Ba2RhNbO6 [Cmcm], start: r²SCAN | GW (G0W0@r2SCAN) | calculated band gap: 1.27 eV
HfTiN2Cl2 [P2_1/m] | r2SCAN+rVV10 | density: 5.66 g cm⁻³ | ΔE vs. competing phases: 19 meV atom⁻¹ | E_coh per atom: 5.99 eV/atom
Na2Li2P2S6 [C2/m] | r²SCAN | density: 2.05 g cm⁻³ | ΔE vs. competing phases: 18 meV atom⁻¹ | E_coh per atom: 3.48 eV/atom
Li3AuO2 [Ibam] | HSE06+D3 | net spin moment: 0.00 μB per atom
Tl2PbHfSe4 [C2/c] | HSE | calculated band gap: 1.10 eV
HfTiSi [P-62m] | GGA-PBE | net spin moment: 0.00 μB per atom
Sr5CaPb3 [Imm2] | HSE | calculated band gap: 0.81 eV
LaMn2NF4 [I4_1/a] | r2SCAN+U | largest atomic magnetic moment: 4.08 μ_B | saturation magnetization: 0.00 T | E(lowest non-FM order) − E(FM): -36 meV per magnetic atom